First-principles data

1. ordered Cd₀.₄Zn₀.₆S₀.₂Te₀.₈ [R3m]: HISS conduction-band effective mass 0.17 mₑ